1. gaseous AlH(NMe3), name: hydrido(trimethylamine)aluminium: ωB97M-V//ωB97X-D3(BJ) weight of Al-centered 3p orbitals in the vertical-ionization hole orbital 38 %, weight of Al-centered 3s orbitals in the vertical-ionization hole orbital 38 %, weight of H-centered 1s orbitals in the vertical-ionization hole orbital 17 %, root-mean-square radius of the orbital emptied on vertical ionisation 1.9 angstrom
2. gaseous AlH(OEt), name: ethoxohydridoaluminium: ωB97M-V//ωB97X-D3(BJ) weight of Al-centered 3p orbitals in the vertical-ionization hole orbital 36 %, weight of Al-centered 3s orbitals in the vertical-ionization hole orbital 34 %, weight of H-centered 1s orbitals in the vertical-ionization hole orbital 14 %, weight of O-centered 2p orbitals in the vertical-ionization hole orbital 9 %, fraction of the orbital vacated by vertical ionization not spanned by the occupied free-atom shells 7 %, root-mean-square radius of the orbital emptied on vertical ionisation 1.8 angstrom
3. gaseous AlH(SH), name: hydrido(sulfanyl)aluminium: ωB97M-V//ωB97X-D3(BJ) weight of Al-centered 3p orbitals in the vertical-ionization hole orbital 39 %, weight of Al-centered 3s orbitals in the vertical-ionization hole orbital 31 %, weight of S-centered 3p orbitals in the vertical-ionization hole orbital 13 %, weight of H-centered 1s orbitals in the vertical-ionization hole orbital 10 %, fraction of the orbital vacated by vertical ionization not spanned by the occupied free-atom shells 7 %, root-mean-square radius of the orbital emptied on vertical ionisation 1.9 angstrom
4. gaseous AlH(NiPr2), name: (diisopropylamido)hydridoaluminium: ωB97M-V//ωB97X-D3(BJ) weight of Al-centered 3p orbitals in the vertical-ionization hole orbital 44 %, weight of Al-centered 3s orbitals in the vertical-ionization hole orbital 29 %, weight of H-centered 1s orbitals in the vertical-ionization hole orbital 12 %, weight of N-centered 2p orbitals in the vertical-ionization hole orbital 4 %, fraction of the orbital vacated by vertical ionization not spanned by the occupied free-atom shells 6 %, root-mean-square radius of the orbital emptied on vertical ionisation 1.8 angstrom
5. gaseous Al(SiH3)Cl, name: chloro(silyl)aluminium: ωB97M-V//ωB97X-D3(BJ) weight of Al-centered 3p orbitals in the vertical-ionization hole orbital 33 %, weight of Al-centered 3s orbitals in the vertical-ionization hole orbital 27 %, weight of Si-centered 3p orbitals in the vertical-ionization hole orbital 15 %, weight of Cl-centered 3p orbitals in the vertical-ionization hole orbital 8 %, weight of H-centered 1s orbitals in the vertical-ionization hole orbital 5 %, fraction of the orbital vacated by vertical ionization not spanned by the occupied free-atom shells 8 %
6. gaseous AlH(NEt2), name: (diethylamido)hydridoaluminium: ωB97M-V//ωB97X-D3(BJ) weight of Al-centered 3p orbitals in the vertical-ionization hole orbital 44 %, weight of Al-centered 3s orbitals in the vertical-ionization hole orbital 30 %, weight of H-centered 1s orbitals in the vertical-ionization hole orbital 13 %, fraction of the orbital vacated by vertical ionization not spanned by the occupied free-atom shells 6 %, root-mean-square radius of the orbital emptied on vertical ionisation 1.8 angstrom
7. gaseous AlH(OiPr), name: hydrido(isopropoxo)aluminium: ωB97M-V//ωB97X-D3(BJ) weight of Al-centered 3p orbitals in the vertical-ionization hole orbital 36 %, weight of Al-centered 3s orbitals in the vertical-ionization hole orbital 34 %, weight of H-centered 1s orbitals in the vertical-ionization hole orbital 14 %, weight of O-centered 2p orbitals in the vertical-ionization hole orbital 9 %, fraction of the orbital vacated by vertical ionization not spanned by the occupied free-atom shells 7 %, root-mean-square radius of the orbital emptied on vertical ionisation 1.8 angstrom
8. gaseous AlMePh, name: methyl(phenyl)aluminium: ωB97M-V//ωB97X-D3(BJ) weight of Al-centered 3p orbitals in the vertical-ionization hole orbital 42 %, weight of Al-centered 3s orbitals in the vertical-ionization hole orbital 28 %, weight of C-centered 2p orbitals in the vertical-ionization hole orbital 14 %, weight of C-centered 2s orbitals in the vertical-ionization hole orbital 4 %, fraction of the orbital vacated by vertical ionization not spanned by the occupied free-atom shells 7 %, root-mean-square radius of the orbital emptied on vertical ionisation 1.9 angstrom